First-principles data

PBEsol ΔSCF on r2SCAN+rVV10 geometries gives a surface O atom (bonded to 2 H and Al; donating an H bond to O; 0.1 Å below the adsorbate-free surface's top heavy atom) beside reacted MeSO3H (split into CH3O3S (on Al) and H (on O)) on non-crystalline Al₂O₃ carrying 7.2 OH per nm² of surface (coverage 0.90 per nm²) (remark: its lab check passed, but had no case like this; one small patch, and a learned potential made the glass; the surface is metastable, as it has a lower form; other products may be lower) a binding energy E_b of the oxygen 1s level with respect to the vacuum level of the surface without adsorbates (calibrated to one measured line) of 539.81 eV and an E_B(O 1s) − E_B(substrate O 1s) of 3.77 eV.
ωB97M-V without VV10//ωB97X-D3(BJ) predicts that gaseous AlF3(PMe3) (name: trifluoro(trimethylphosphine)aluminium) (remark: not checked against measurements) has a mean electronic polarisability at zero frequency of 12.5 Å3.
optB88-vdW//rev-vdW-DF2 gives surface decomposition of CH₃C(CH₂)N* to CH₃C(CH)N* + H* on the Si termination of Mo₃Si(110) (remark: not checked against measurements) a ΔE of reaction with adsorbates at infinite separation of 0.18 eV.
r2SCAN + T-matrix and Boltzmann transport gives a substitutional N dopant in diamond cubic silicon (neutral, 1 unpaired electron, N relaxed off the site, 1e20 defects/cm³, 300 K, relaxation-time approximation) (remark: this method missed its lab check; leaves out scattering by the defect's spin or reorientation) a phonon frequency at 50% thermal conductivity accumulation of 1.7 THz and a phonon mean free path at 50% cumulative thermal conductivity of 1500 nm.
RPBE on r2SCAN geometries gives Au-site Re at the (111) ISF in Au (gold) in Fm3̄m (remark: not checked against measurements) a segregation energy at the site closest to the fault plane (negative = bound) of 0.098 eV and an E_seg at the most stable site near the fault, negative for binding of 0.008 eV.
PBEsol on HSE06 geometries predicts that the model's 3 Si atoms bonded to three Si and one H in the Si in a stack of Si(111) with an overlayer of SiO₂ (remark: atoms' shifts narrowly missed their lab check; one small model of the interface; the frozen core made Si's shifts 12% too large in test molecules) has a mean initial-state Si 2p BE shift vs. the mean line inside the Si of -0.29 eV, a min. initial-state Si 2p CLS (vs. Si interior average) of -0.38 eV and a max. initial-state Si 2p BE shift (vs. mean BE in the Si interior) of -0.23 eV.
B2GP-PLYP-D3(BJ)//ωB97X-D3(BJ) gives the gas-phase dissociative ionization e⁻ + AlCl2(SMe) → AlCl2 + SMe⁺ + 2 e⁻ (remark: not checked against measurements) a thermochemical threshold at 0 K of 12.88 eV.
PBEsol gives structurally amorphous Rh₆₅O₃₅ (melt-quenched) (remark: a learned potential made the glass) a typical nearest-neighbour O–O separation of 2.63 angstrom, a typical O-to-nearest-Rh distance of 1.96 angstrom and a typical nearest-neighbour Rh–Rh separation of 2.56 angstrom.
PBE0-D3(BJ)//ωB97X-D3(BJ) predicts that the gas-phase ion-pair formation e⁻ + SnH2(NMe2) → SnH(NMe2)⁺ + H⁻ + e⁻ (remark: not checked against measurements) has a thermochemical threshold at 0 K of 8.53 eV.
r²SCAN gives Cu dopant on the Si sublattice at the C core of the 90° Shockley partial on the basal plane in SiC (silicon carbide) in P6₃mc (4H polytype, Burgers vector 1/3⟨1-100⟩, line along ⟨11-20⟩, glide plane (0001), core structure: glide set, with the double-period reconstruction, one defect per 12.3 Å of line) (remark: not checked against measurements) an ε(0/-1) − E_VBM,bulk at the core of 0.91 eV, an ε(-1/-2) − E_VBM,bulk at the core of 2.06 eV, a Fermi level above the bulk VBM at which the defect in the bulk changes between charge states +1 and 0 of 0.02 eV, a Fermi level above the bulk VBM at which the defect in the bulk changes between charge states 0 and -1 of 0.97 eV, a Fermi level above the bulk VBM at which the defect in the bulk changes between charge states -1 and -2 of 1.63 eV and a Fermi level above the bulk VBM at which the defect in the bulk changes between charge states -2 and -3 of 2.35 eV.
HSE06 (relaxed in HSE06) predicts that a peroxide-type STH defect (q = +2) in a-InGaZnO (In/Ga/Zn = 10/1/1) (on atoms within a few Å of an O site at the top of the valence band, originally bonded to Zn at 1.87 Å, In at 2.05 Å, In at 2.32 Å, Fermi level at the conduction band minimum, against the perfect film) (remark: a learned potential made the glass; not checked against measurements, and a related check on crystals missed; one site in one model) has an E_form, charge state +2 of 2.27 eV.
RPBE//rev-vdW-DF2 predicts that AlClF* -> AlF* + Cl* on γ-TiAl(110) with Al termination has an activation energy from the adsorbed reactant of 0.46 eV.
transition-state theory on optB88-vdW//r2SCAN+rVV10 predicts that the reaction Mo(CO)6 → Mo(CO)5* + CO on TiN(111), with a full layer of F in the places of the next N (0.93 nm² cell, gas at 10 Pa) (remark: r2SCAN+rVV10 missed its lab check on sticking probabilities; the saddle may be that of another motion) has a k_B T² d ln k/dT for the reaction from the adsorbed state at 250 °C of 1.50 eV, a log10 of the first-order rate constant for reaction of the adsorbed species, in s⁻¹, at 250 °C of -0.5, a lg(k_rev/s⁻¹), T = 250 °C of 8.2 and a decadic logarithm of the reaction probability per incident molecule at 250 °C of -13.4.
PBE0-D3(BJ)//ωB97X-D3(BJ) predicts that the electron-attachment-induced fragmentation of vapor-phase IrF₂ into IrF⁻ and neutral F (remark: not checked against measurements) has a thermochemical threshold at 0 K of 3.14 eV.
HSE06 on r2SCAN+rVV10 geometries gives monoclinic P21/c HfO₂ (clamped to the polar phase's (001) plane at +2% biaxial strain, in its own lowest orientation) (remark: not checked against measurements) a calculated band gap E_g of 5.70 eV.
RPBE//rev-vdW-DF2 predicts that the reaction Mo(CH2CHCH2)Cp(CO)2(g) + 5 NH3(g) → Mo(s) + CH2CCH2(g) + 5 HCN(g) + 2 CO(g) + 8 H2(g) (remark: this method missed its lab check, putting depositions too far uphill) has a reaction energy without zero-point or thermal corrections of 12.57 eV, a ΔG_rxn (200 °C, each gas at 1 bar) of 3.83 eV, a ΔG_rxn (300 °C, each gas at 1 bar) of 2.44 eV and a ΔG_rxn (400 °C, each gas at 1 bar) of 1.03 eV.
RPBE on r2SCAN geometries predicts that vacancy-assisted Co migration in Ta₂C (tantalum hemicarbide) in P3̄m1 (on Ta's site, paired with a vacancy of Ta, rich limits set by the pure elements or spontaneous vacancies, ignoring other compounds) (remark: the same calculation in r2SCAN missed its lab check; diffusion in real samples may be far faster) has an activation energy of diffusion with equilibrium vacancies, Ta-rich of 7.34 eV and an activation energy of diffusion with equilibrium vacancies, C-rich of 6.35 eV.
r2SCAN+rVV10//rev-vdW-DF2 gives the reaction Al(N(CH3)2)I* → Al(N(CH3)2)* + I* on Al-terminated θ-CuAl2(001) (remark: the same calculation in rev-vdW-DF2 missed its lab check; the surface itself rearranges) an activation energy from the adsorbed reactant of 0.61 eV.
r2SCAN+rVV10 gives single lead atom on free-standing graphene with a V6 hexavacancy (one ring) (where it lands, in a periodic sheet of 66 atoms) a Φ (atom side) of 4.34 eV.
optB88-vdW//r2SCAN+rVV10 gives Mo(C6H6)2 adsorbed on a-Si₃N₄ with 4.3 NH₂/nm² and 4.3 NH/nm² (1.16 nm² cell) (remark: not checked against measurements; a structure isn't fully relaxed; one patch of a glass that a learned potential made; the slab has a lower form) a molecular ΔE_ads (negative for binding) of -0.92 eV.
DD-PBE0 + transition-state theory with r2SCAN prefactors gives O-vacancy defect in a-InGaZnO₄ cooled at 3 K ps⁻¹ (168-atom sample no. 4) (remark: a learned potential made the glass; not checked against measurements) a diffusion activation energy of the defect (charge state +2, 100–400 °C) of 2.19 eV and a log₁₀(D₀ / cm² s⁻¹) for charge state +2, 100–400 °C of 0.2.
r2SCAN on r2SCAN+rVV10 geometries gives a Cl atom (bonded to Hf, and to Si of the surface; one of 2 alike) of intact adsorbed HfCl4 on bare CoSi2(111), ending in a Si-Co-Si trilayer (coverage 0.91 per nm²) (remark: at best metastable, as a reacted form is lower) an atoms-in-molecules (AIM) charge on Cl in the ground state of -0.67 e, a Cl Bader charge (core-hole state, incl. hole charge) of -0.06 e and an extra electrons in the adsorbate's Bader volumes with the core hole relative to the ground state (overestimate of charge transfer) of 0.48.
transition-state theory on PBE0-D3(BJ) gives the gas-phase reaction MoO2HCl → MoO2 + HCl (remark: not checked against measurements; the saddle lies below the separated products; the products need a change of spin) a log10 of the high-pressure-limit rate constant in s⁻¹ at 200 °C of -15.8, a log10 of the high-pressure-limit rate constant in s⁻¹ at 300 °C of -10.0 and a log10 of the high-pressure-limit rate constant in s⁻¹ at 400 °C of -6.0.
PBE0-D3(BJ) gives gaseous BCl2(OEt) a μ of 2.62 D, a highest occupied molecular orbital eigenvalue, ε_HOMO of -8.87 eV, a calculated E_gap (HOMO-LUMO) of 8.53 eV, a zero-point vibrational energy (ZPVE) of 205.6 kJ mol⁻¹, a S° at T = 298 K of 361 J/(mol K) and a harmonic vibrational frequency of the most intense IR band of 970 1/cm.
r²SCAN predicts that an In atom (bonded to 5 O and 1 H; to 6 O without the defect; 1.92 Å from the defect) at an O vacancy holding two H (charge +2; as one H on metal and a hydroxyl; the missing O was bonded to 2 In, 1 Ga and 1 Zn; nearest metals Ga at 1.8 Å, In at 2.2 Å, Zn at 2.5 Å, In at 2.5 Å and In at 3.6 Å) in In-Ga-Zn oxide (amorphous, 2:3:1 metal atomic ratio) (remark: such values missed their lab check, which had only other elements; a learned potential made the glass; the sign means little, as η is near 1) has an indium-115 quadrupolar coupling C_Q of 171 MHz and a quadrupolar asymmetry parameter η_Q of 0.99.
PBEsol ΔSCF on r2SCAN+rVV10 geometries predicts that a surface Ir atom (bonded to 9 Ir, and to C of the adsorbate; 1.1 Å below the adsorbate-free surface's top heavy atom) beside intact adsorbed hexafluorobutadiene on Ir(111), with a quarter layer of O in fcc hollows (2×2) (coverage 0.98 per nm²) (remark: its lab check passed, but had no case like this; at best metastable, as a reacted form is lower; a bond of the surface opens) has an Ir 4f7/2 BE (vs. E_F, one-point calibration to experiment) of 60.44 eV and an E_B(Ir 4f7/2) − E_B(substrate Ir 4f7/2) of -0.37 eV.
HSE06+rVV10 on r2SCAN+rVV10 geometries predicts that Li adatom on free-standing 1L 1H-WSe₂ with a V_W + 3V_Se defect complex of adjacent sites, cut from the upper face (where it lands from above, in a periodic sheet of 77 atoms) has a HOMO level, with the atom-side vacuum level as zero of -5.14 eV and a lowest unoccupied molecular orbital (LUMO) energy with respect to the vacuum on the atom's side of the sheet of -4.47 eV.
PBEsol ΔSCF on r2SCAN+rVV10 geometries gives a surface Ru atom (bonded to 9 Ru, and to C of the adsorbate; level with the adsorbate-free surface's top heavy atom; one of 3 alike) beside reacted ZnMe2 (split into CH3Zn (on Ru) and CH3 (on Ru)) on pristine Ru(0001) (coverage 0.99 per nm²) (remark: its lab check passed, but had no case like this; other products may be lower) a Ru 3d5/2 BE (vs. E_F, one-point calibration to experiment) of 279.81 eV and an E_B(Ru 3d5/2) − E_B(substrate Ru 3d5/2) of -0.19 eV.
HSE06 gives molybdenum on the boron site in freestanding monolayer h-BN (remark: the electrons may not be bound; such values missed their lab check) a (0/-1) CTL above the VBM of 5.17 eV and a CTL (0/-1) w.r.t. vacuum of -1.40 eV.
transition-state theory on r2SCAN+rVV10 predicts that the etch step (*O)Si(CH3)3 + COF2(g) → (*O)SiF(CH3)2 + CH3(COF)(g) (COF2 replacing CH3) on α-cristobalite SiO2(101) with 2.4 OSiMe3 and 2.4 OH per nm² (1.63 nm² cell) (remark: this method missed its lab check on barriers; the saddle may be that of another motion) has a log10(rate/s⁻¹) per free site, from the gas at 1 Torr and 25 °C of -21.6, a log10(rate/s⁻¹) per free site, from the gas at 1 Torr and 250 °C of -12.3, a log10(rate/s⁻¹) per free site, from the gas at 1 Torr and 600 °C of -7.1, a log10 of the kinetic constant in s⁻¹ for the adsorbed molecule passing over the barrier at 25 °C of -16.2, a log10 of the kinetic constant in s⁻¹ for the adsorbed molecule passing over the barrier at 250 °C of -4.7 and a log10 of the kinetic constant in s⁻¹ for the adsorbed molecule passing over the barrier at 600 °C of 1.4.
r²SCAN predicts that a vacancy of In in bixbyite In2O3 in Ia-3 (on the In site with 6 O neighbours at a mean 2.19 Å, net spin 2 μB at charge +1 and 1 μB at charge 0) (remark: the same atoms are lower as another defect; such values missed their lab check) has an emission linewidth at 0 K for electron capture by the +1 charge state of 0.36 eV.
r²SCAN predicts that an O atom (neighbours Ga at 1.81 Å (which has 3 O), Ga at 1.88 Å (5 O), In at 2.12 Å (5 O); 2.1 Å from the defect) at an O vacancy holding one H (charge -1; as H on metal; the missing O was bonded to 1 In, 2 Ga and 1 Zn; nearest metals Ga at 1.3 Å, In at 1.7 Å, Zn at 2.7 Å, Ga at 3.1 Å and Zn at 3.3 Å) in In-Ga-Zn oxide (amorphous, 2:1:3 metal atomic ratio) (remark: such values missed their lab check; a learned potential made the glass; metals trap two of the electrons, and in HSE06 such forms are almost never as stable as charge +1) has a C_Q(¹⁷O) of 5.05 MHz and a quadrupolar asymmetry parameter η_Q of 0.28.